Simulation summary

PBE0-D3(BJ) on r2SCAN+rVV10 geometries predicts that one Xe atom in amorphous SiO2 (remark: not checked against measurements; a learned potential made the glass) has a solution energy E_sol at the lowest-energy site (gas-phase reference, negative = bound, median over 5 simulation cells) of -0.32 eV.
rev-vdW-DF2 on r2SCAN+rVV10 geometries predicts that one H2 molecule in AlN with an amorphous structure (remark: not checked against measurements; a learned potential made the glass; for the intact gas, which may also react with the glass) has a solution energy E_sol at the lowest-energy site (gas-phase reference, negative = bound, median over 5 simulation cells) of 0.61 eV.
rev-vdW-DF2 on r2SCAN+rVV10 geometries gives one Kr atom in amorphous ZrO2 (remark: not checked against measurements; a learned potential made the glass) a solution energy E_sol at the lowest-energy site (gas-phase reference, negative = bound, median over 5 simulation cells) of 2.00 eV.
r2SCAN on r2SCAN+rVV10 geometries predicts that one H2O molecule in amorphous HfSiO4 (remark: not checked against measurements; a learned potential made the glass; for the intact gas, which may also react with the glass) has a solution energy E_sol at the lowest-energy site (gas-phase reference, negative = bound, median over 5 simulation cells) of -1.15 eV.
PBE0-D3(BJ) on r2SCAN+rVV10 geometries gives one Ar atom in amorphous sp² network of BN (remark: not checked against measurements; the glass is a bond-switching model; in some cells counted from a lower form of the glass) a solution energy E_sol at the lowest-energy site (gas-phase reference, negative = bound, median over 5 simulation cells) of -0.19 eV.
r2SCAN on r2SCAN+rVV10 geometries gives one CH4 molecule in a-SiCN:H with 21 at.% H (modeled as Si46N32C26H28) (remark: not checked against measurements; the glass is a bond-switching model; for the intact gas, which may also react with the glass; in some cells counted from a lower form of the glass) a solution energy E_sol at the lowest-energy site (gas-phase reference, negative = bound, median over 5 simulation cells) of -0.02 eV.
r2SCAN+rVV10 predicts that one Ne atom in a-C:H (36 at.% H, C96H54) (remark: not checked against measurements; the glass is a bond-switching model) has a solution energy E_sol at the lowest-energy site (gas-phase reference, negative = bound, median over 5 simulation cells) of -0.14 eV and a dissolution energy at the most favorable site including zero-point energy (referenced to the free gas, negative for binding, median across 5 cells) of -0.13 eV.
rev-vdW-DF2 on r2SCAN+rVV10 geometries gives one N2 molecule in amorphous carbon-doped silicon oxide (SiCOH) with a methyl/Si molar ratio of two thirds (represented by Si27C18O45H54) (remark: not checked against measurements; the glass is a bond-switching model) a solution energy E_sol at the lowest-energy site (gas-phase reference, negative = bound, median over 5 simulation cells) of -0.21 eV.
PBE0-D3(BJ) on r2SCAN+rVV10 geometries predicts that one Ar atom in a-SiCN:H with 39 at.% H (modeled as Si36N22C28H54) (remark: not checked against measurements; the glass is a bond-switching model) has a solution energy E_sol at the lowest-energy site (gas-phase reference, negative = bound, median over 5 simulation cells) of -0.21 eV.
PBE0-D3(BJ) on r2SCAN+rVV10 geometries predicts that one CO molecule in amorphous Si40C44H60 (SiC:H, [H] = 42 at.%) (remark: not checked against measurements; the glass is a bond-switching model; for the intact gas, which may also react with the glass) has a solution energy E_sol at the lowest-energy site (gas-phase reference, negative = bound, median over 5 simulation cells) of -0.09 eV.
r2SCAN+rVV10 gives one Cl2 molecule in a-SiOC (9 at.% C, H-free, Si42C10O64 supercell) (remark: not checked against measurements; the glass is a bond-switching model; for the intact gas, which may also react with the glass) a solution energy E_sol at the lowest-energy site (gas-phase reference, negative = bound, median over 5 simulation cells) of -0.65 eV and a dissolution energy at the most favorable site including zero-point energy (referenced to the free gas, negative for binding, median across 5 cells) of -0.63 eV.
PBE0-D3(BJ) on r2SCAN+rVV10 geometries predicts that one NH3 molecule in Si4O5N2 with an amorphous structure (remark: not checked against measurements; a learned potential made the glass) has a solution energy E_sol at the lowest-energy site (gas-phase reference, negative = bound, median over 5 simulation cells) of -1.03 eV.
rev-vdW-DF2 on r2SCAN+rVV10 geometries gives one triplet O2 molecule in amorphous SiO2 (OH/Si = 1/6, modeled as Si36O75H6) (remark: not checked against measurements; the glass is a bond-switching model; the search can miss sites where the gas takes an electron or reacts) a solution energy E_sol at the lowest-energy site (gas-phase reference, negative = bound, median over 5 simulation cells) of -0.24 eV.
rev-vdW-DF2 on r2SCAN+rVV10 geometries predicts that one N2 molecule in Si2N2O with an amorphous structure (remark: not checked against measurements; a learned potential made the glass; for the intact gas, which may also react with the glass) has a solution energy E_sol at the lowest-energy site (gas-phase reference, negative = bound, median over 5 simulation cells) of 0.34 eV.
PBE0-D3(BJ) on r2SCAN+rVV10 geometries gives one HCl molecule in a-SiOCN containing 11 at.% H (Si40O40N18C10H14 cell) (remark: not checked against measurements; the glass is a bond-switching model; for the intact gas, which may also react with the glass) a solution energy E_sol at the lowest-energy site (gas-phase reference, negative = bound, median over 5 simulation cells) of -0.57 eV.
r2SCAN on r2SCAN+rVV10 geometries predicts that one H2O molecule in OSG network (SiCOH) of composition Si30C10O55H30 with a third as many CH3 groups as silicon atoms (remark: not checked against measurements; the glass is a bond-switching model) has a solution energy E_sol at the lowest-energy site (gas-phase reference, negative = bound, median over 5 simulation cells) of -0.34 eV.
PBE0-D3(BJ) on r2SCAN+rVV10 geometries gives one NH3 molecule in hydrogenated amorphous Si network (H12Si108) in which 10% of the atoms are H (remark: not checked against measurements; a learned potential made the glass; in some cells counted from a lower form of the glass) a solution energy E_sol at the lowest-energy site (gas-phase reference, negative = bound, median over 5 simulation cells) of -1.34 eV.
r2SCAN+rVV10 gives one CO2 molecule in a-SiN:H ([H] = 20 at.%, cell composition Si44N62H26) (remark: not checked against measurements; the glass is a bond-switching model; for the intact gas, which may also react with the glass) a solution energy E_sol at the lowest-energy site (gas-phase reference, negative = bound, median over 5 simulation cells) of -0.24 eV and a dissolution energy at the most favorable site including zero-point energy (referenced to the free gas, negative for binding, median across 5 cells) of -0.21 eV.
PBE0-D3(BJ) on r2SCAN+rVV10 geometries gives one H2O molecule in bridged organosilica glass (SiCOH) with 25% CH2 and 75% O bridges (simulated as Si32C16O48H32) (remark: not checked against measurements; the glass is a bond-switching model) a solution energy E_sol at the lowest-energy site (gas-phase reference, negative = bound, median over 5 simulation cells) of -0.53 eV.
rev-vdW-DF2 on r2SCAN+rVV10 geometries gives one CH4 molecule in BPSG (Si28B6P4O75 model, Si:B:P = 14:3:2) (remark: not checked against measurements; the glass is a bond-switching model) a solution energy E_sol at the lowest-energy site (gas-phase reference, negative = bound, median over 5 simulation cells) of -0.23 eV.
rev-vdW-DF2 on r2SCAN+rVV10 geometries gives one He atom in GeS2 with an amorphous structure (remark: not checked against measurements; a learned potential made the glass) a solution energy E_sol at the lowest-energy site (gas-phase reference, negative = bound, median over 5 simulation cells) of -0.04 eV.
rev-vdW-DF2 on r2SCAN+rVV10 geometries gives one Cl2 molecule in P2O5-SiO2 glass with an atomic ratio Si:P of 8:1 (model composition Si32P4O74) (remark: not checked against measurements; the glass is a bond-switching model) a solution energy E_sol at the lowest-energy site (gas-phase reference, negative = bound, median over 5 simulation cells) of -0.35 eV.
PBE0-D3(BJ) on r2SCAN+rVV10 geometries gives one Xe atom in carbon-doped oxide (SiCOH) with one CH3 per Si (amorphous Si22C22O33H66 model) (remark: not checked against measurements; the glass is a bond-switching model) a solution energy E_sol at the lowest-energy site (gas-phase reference, negative = bound, median over 5 simulation cells) of -0.19 eV.